[PBEsol] Ba₂ZrSnO₆ (P4/mmm) (remark: without LO-TO splitting): highest zone-center phonon frequency = 714 cm⁻¹
[PBEsol] Sc₂AlGaN₄ (Pm), under 20 GPa: volume = 10.8 Å³ per atom
[PBEsol] TiTaNb₂W₄ (C2/m): computed band gap = 0.00 eV
[PBEsol] HfCo7 (P-6m2) (remark: without LO-TO splitting): highest zone-center phonon frequency = 276 cm⁻¹
[PET-OMat-S (machine-learned potential)] Y₃Ge₇ (Cmmm), (001) biaxial strain, ε = +3.6%: volume = 21.7 Å³ per atom
[SevenNet-0 (machine-learned potential)] La₂Al₃LuO₉ (P3m1) (remark: without LO-TO splitting): highest zone-center phonon frequency = 683 cm⁻¹
[r²SCAN] Zr₄TiTaN₆ (Amm2): longest distance from Ti to its first shell of neighbours = 2.234 Å
[PBEsol+DMFT] V₃AlN₂ (P6₃/mmc): computed band gap = 0.00 eV
[HSEsol] Pb₃Sb₂O₈ (C2/m): computed smallest direct gap = 3.259 eV
[HSE06] CsVAs₂O₇ (C2), +4.5% (010) biaxial strain, out-of-plane dimension fixed: computed band gap = 3.36 eV
[r²SCAN] TaW₄MoAs₆ (P3m1), under uniaxial strain of +1.6% in the [0001] direction: density of states within about 0.4 eV of the Fermi level = 0.984 states/eV per atom, energy relative to the unstrained cell = 2.956 meV/atom, uniaxial stress, positive in tension = 3.134 GPa
[LDA] FeAlGe (P4/nmm): volume = 13.5 Å³ per atom
[PBE0] H₄CrO₂Cl₂ (C2/m), FM configuration: net magnetic moment = 0.44 μB per atom
[PET-OMat-S (machine-learned potential)] TiW₂ (P6₃/mmc): volume = 17.4 Å³ per atom
[LDA] CdGa₇ (Fm3̄m): computed band gap = 0.00 eV
[SevenNet-0 (machine-learned potential)] CsNa2P (R3m): bulk modulus = 14 GPa